Calculated properties

Within HSE06 on r2SCAN geometries, an O atom (bonded to 4 Zn; 3.20 Å from the defect) at an O vacancy (charge +2; the missing O was bonded to 2 In and 2 Zn; nearest metals Zn at 2.0 Å, In at 2.4 Å, Zn at 2.6 Å, In at 2.9 Å and Zn at 3.3 Å) in amorphous In-Zn-O with In:Zn = 1:5 (remark: such values missed their lab check; a learned potential made the glass) is found to have a ¹⁷O C_Q of -1.44 MHz.